Computed values

[r²SCAN] sodium trihydrogen selenite (#14): E_form = -1.08 eV/atom; vs observed: formation enthalpy = -1316.6 kJ/mol (single crystal, 298.15 K, solution/reaction calorimetry)
[r²SCAN] anorthite (CAS2) (#2): highest longitudinal-optic (LO) polar mode frequency = 1197 cm⁻¹